Simulation summary

r2SCAN+rVV10 run on Ba3CeTh2P6 in C2/m finished: energy separation ΔE to the next valence band = 0.00 eV
DFT-r2SCAN run on Zr5Rh in P4/mmm finished: plasma frequency = 4.29 eV, r.m.s. Fermi speed = 3.83 ×10⁵ m/s, bulk resistivity × electron mean free path = 10.9 ×10⁻¹⁶ Ω m², minimum plasma frequency = 2.84 eV, largest principal value of ωp = 4.86 eV, ρλ along the most favorable axis = 8.62 ×10⁻¹⁶ Ω m²
DFT-HSE06 run on PbAsO2Cl in P2_12_12_1 finished: calculated smallest direct gap = 4.48 eV, calculated SOC-corrected band gap = 3.93 eV, calculated direct gap Eg,dir with spin-orbit coupling included = 3.93 eV
DFT-r2SCAN run on Y3BiO7 in P-1 finished: incompressibility = 151 GPa
r2SCAN+rVV10 run on K3Na3ScBr8 in R-3m finished: enthalpy of formation = -1.83 eV atom⁻¹
DFT-r2SCAN run on HoCu2Si2 in I4/mmm finished: nearest-neighbour spacing d(Si–Si) = 2.33 angstrom, nearest-neighbour Cu–Si distance = 2.37 angstrom, nearest-neighbour Ho–Si distance = 3.02 angstrom
r2SCAN+rVV10 run on Rb3Mg2USe6 in C2/m finished: average volume per atom = 28.2 Å^3/atom
DFT-r2SCAN run on Na2LiAgCl4 in Imma finished: electron DOS effective mass = 0.41 mₑ, conduction band effective density of states Nc at 300 K = 6.5e+18 per cm³, energy difference between the first and second conduction bands = 1.18 eV, hole effective mass mp* = 3.2 mₑ, hole density-of-states effective mass = 8.8 mₑ, effective density of states in the valence band at 300 K = 6.6e+20 per cm³
DFT-r2SCAN run on ZrRhCu in Cmcm finished: principal component of the electric field gradient at the zirconium site = 4.65 ×10²¹ V/m², asymmetry parameter of the electric field gradient at Zr = 0.22, Zr NQCC (absolute value) = 19.8 MHz, highest nuclear quadrupole resonance frequency of zirconium = 5.88 MHz, principal component of the electric field gradient at the rhodium site = -5.15 ×10²¹ V/m², asymmetry parameter of the electric field gradient at Rh = 0.25
DFT-r2SCAN run on TiNb2Zn in P4/mmm finished: calculated band gap = 0.00 eV
r2SCAN+U+rVV10 run on Cs2CuCdCl6 in I4/mmm finished: E above hull = 17 meV per atom, D_calc = 4.05 g/cm³
r2SCAN+U run on ScVO3 in R-3 finished: total magnetic moment per atom = 0.40 Bohr magnetons per atom
DFT-r2SCAN run on YPt7Sb2P2 in I4/mmm finished: average volume per atom = 19.0 Å^3/atom
DFT-r2SCAN run on LaMgCuGe2 in I-4m2 finished: Mg NQCC (absolute value) = 3.56 MHz, highest nuclear quadrupole resonance frequency of magnesium = 1.07 MHz, principal component of the electric field gradient at the copper site = -0.67 ×10²¹ V/m², asymmetry parameter of the electric field gradient at Cu = 0.00, Cu NQCC (absolute value) = 3.58 MHz, highest nuclear quadrupole resonance frequency of copper = 1.79 MHz
DFT-r2SCAN run on Sc2HfTiAs4 in P2/m finished: bulk resistivity times mean free path along the axis where the product is largest = 70.6 ×10⁻¹⁶ Ω m²
DFT-HSE06 run on MnMo2Se4S2 in Cc finished: calculated smallest direct gap = 0.88 eV
DFT-r2SCAN run on Sc6Rh5Ir in Cmmm, recoil-free γ-ray resonance absorption by iridium-193 finished: Ir isomer shift δ (vs. Ir metal) = 1.44 mm/s
r2SCAN+rVV10 run on BaRuSnP in P4/nmm finished: 5p-projected electron count per Ba site in the occupied bands = 6.0, Ba 5p-band center vs. EF (occupied states) = -13.95 eV, 4d-projected electron count per Ru site in the occupied bands = 7.6, Ru 4d-band center vs. EF (occupied states) = -2.88 eV, 5s-projected electron count per Sn site in the occupied bands = 1.5, Sn 5s-band center vs. EF (occupied states) = -7.14 eV
DFT-r2SCAN run on BaPtGa3 in Cmcm finished: CIELAB lightness = 80, CIELAB a* = 1, CIELAB b* = 10, C*ab = 10
DFT-r2SCAN run on Hg2Ta2F11 in C2/c finished: average electron effective mass = 0.30 mₑ
r2SCAN+rVV10 run on C24H40CoN2Si2 in P-1 finished: 2p-projected electron count per N site in the occupied bands = 3.1, occupied N 2p band centre relative to the VBM = -5.82 eV, 1s-projected electron count per H site in the occupied bands = 0.6, occupied H 1s band centre relative to the VBM = -6.83 eV, 3d-projected electron count per Co site in the occupied bands = 7.6, occupied Co 3d band centre relative to the VBM = -2.31 eV
DFT-r2SCAN run on NiSiAsP2 in Cm finished: incompressibility = 114 GPa
r2SCAN+rVV10 run on InGaAlSb3 in Imm2 finished: average QTAIM atomic volume of In = 26.6 Å3, average QTAIM atomic volume of Ga = 21.0 Å3, average QTAIM atomic volume of Al = 10.4 Å3, average QTAIM atomic volume of Sb = 42.0 Å3
r2SCAN+rVV10 run on C15H14BrN3O4 in P2_1 finished: average volume per atom = 9.7 Å^3/atom